When Sr2MgPt4In3 (space group P-4m2) is calculated with r2SCAN, the mean Bader basin volume (Sr) is 19.6 Å³, the mean Bader basin volume (Mg) is 7.1 Å³, the mean Bader basin volume (Pt) is 30.9 Å³ and the mean Bader basin volume (In) is 20.3 Å³.
When trigonal Sr3RhTi2O9 (space group P-3m1, trigonal) is calculated with r2SCAN, the bulk over shear modulus is 1.80, the longitudinal sound speed is 7.65 km/s, the transverse sound speed is 4.32 km/s, the mean sound speed is 4.81 km/s, the Debye temperature is 626 K and the minimum lattice thermal conductivity is 1.7 W/(m K).